Computed values

compound & system & theory & remark & Zn 2p3/2 core-level shift with respect to the substrate line [eV] \\
\hline
bare a-InGaZnO4 surface & surface Zn atom (bonded to 3 O, and to Cl of the adsorbate; 1.7 Å below the adsorbate-free surface's top heavy atom) beside reacted SiH2Cl2 (split into ClH2Si (on O and Zn) and Cl (on Ga)), adsorption density 0.86 nm⁻² & HSE06 ΔSCF on r²SCAN+rVV10 geometries & its lab check passed, but had no case like this; one small patch, and a learned potential made the glass; other products may be lower & 0.52 \\
ZnO(0001) (wurtzite, hydroxylated, 5.6 bridging OH/nm²) & surface Zn atom (bonded to 3 O, and to N of the adsorbate; 1.6 Å below the adsorbate-free surface's top heavy atom) beside intact adsorbed aniline, adsorption density 0.92 nm⁻² & PBEsol ΔSCF on r²SCAN+rVV10 geometries & the slab has an unscreened polarization field; the slab's own field lowers the top's lines by roughly 0.2 eV against the substrate's; a bond of the surface opens & 0.16 \\